Calculated properties

1. V4MoS8 (space group P63/mmc): r2SCAN (remark: may be too low, without LO-TO splitting) maximum phonon wavenumber 449 cm⁻¹
2. VCoSi (space group F-43m), at 600 K: r2SCAN phonon thermal conductivity (κ_ph) 27 W/mK, isotopically pure κ_ph 28 W/mK, lattice thermal conductivity of a polycrystal with 100 nm grains 19 W/mK, thermal diffusivity due to phonons 9.0 mm²/s, volumetric specific heat at constant volume 3.05 MJ/(m³ K), heat-capacity-weighted anharmonic phonon linewidth as a percentage of frequency 0.57
3. PdHo2BaO5 (space group P4/mbm), temp. 600 K: r2SCAN phonon thermal conductivity (κ_ph) 1.8 W/mK, isotopically pure κ_ph 1.8 W/mK, lattice thermal conductivity of a polycrystal with 100 nm grains 1.7 W/mK, thermal diffusivity due to phonons 0.64 mm²/s, volumetric specific heat at constant volume 2.88 MJ/(m³ K), heat-capacity-weighted anharmonic phonon linewidth as a percentage of frequency 7.3
4. cesium silicofluoride (space group Fm-3m): r2SCAN mass-specific isochoric heat capacity at 298 K 0.442 kJ/(kg K)
5. CrAlGa2S6 (space group C2/c), temp. 600 K: r2SCAN lattice thermal conductivity κ_L in the a direction 2.5 W/mK, b-axis lattice thermal conductivity 2.8 W/mK, c-axis lattice thermal conductivity 3.8 W/mK
6. Ba2SiN2 (space group Cmce), holes: r2SCAN + spin-orbit coupling (remark: The undoped crystal's own electrons and holes change the coefficient by 10 μV/K or more up to 10²⁰ per cm³ at 300 K, up to 10²⁰ at 600 K and up to 10²¹ at 900 K, and the second set's often at heavier doping and lower temperature too. Those values, of which some even have their sign reversed, hang on the overlap, and on giving electrons and holes the same relaxation time. r2SCAN can close a real gap) thermoelectric power (TEP) at 900 K with doping of 1e+18 per cubic centimetre -9 μV/K, thermoelectric power (TEP) at 900 K with doping of 1e+19 per cubic centimetre -8 μV/K, thermoelectric power (TEP) at 900 K with doping of 1e+20 per cubic centimetre 6 μV/K, thermoelectric power (TEP) at 900 K with doping of 1e+21 per cubic centimetre 34 μV/K
7. Ag3PSe4 (space group Pmn21): r2SCAN + spin-orbit coupling (remark: The undoped crystal's own electrons and holes change the coefficient by 10 μV/K or more up to 10¹⁹ per cm³ at 900 K, and the second set's often at heavier doping and lower temperature too. Those values hang on the gap, and on giving electrons and holes the same relaxation time. r2SCAN usually makes a gap too narrow. HSE06 gives these bands a gap of 1.40 eV) intrinsic electron or hole concentration at 600 K 1.4e+16 cm⁻³, intrinsic electron or hole concentration at 900 K 4.3e+17 cm⁻³
8. BaSbBr (space group P21/m): r2SCAN+rVV10 per-axis rms displacement of Ba atoms from equilibrium at 0 K 0.040 Å, per-axis rms displacement of Sb atoms from equilibrium at 0 K 0.041 Å, per-axis rms displacement of Br atoms from equilibrium at 0 K 0.050 Å